DFT results

Task: estimate the HSE06 result for Pd-for-Mo substitution in a freestanding 2H-phase MoS₂ monolayer (remark: such sites, shapes and spins missed their lab check).
Answer: nearest-neighbour Pd–S distance in charge state 0 2.31 angstrom, q_Bader(Pd), charge state 0 0.33 e, μ_spin, net, at charge -1 1 μB, nearest-neighbour Pd–S distance in charge state -1 2.31 angstrom, q_Bader(Pd), charge state -1 0.34 e and nearest-neighbour Pd–S distance in charge state -2 2.30 angstrom

Q: What does HSE06 give for Pd-for-W substitution in a freestanding 2H-phase WS₂ monolayer (remark: such sites, shapes and spins missed their lab check)?
A: The nearest-neighbour Pd–S distance in charge state -1 is 2.31 angstrom, the q_Bader(Pd), charge state -1 is 0.33 e, the μ_spin, net, at charge -2 is 0.0 μB, the nearest-neighbour Pd–S distance in charge state -2 is 2.31 angstrom and the q_Bader(Pd), charge state -2 is 0.35 e.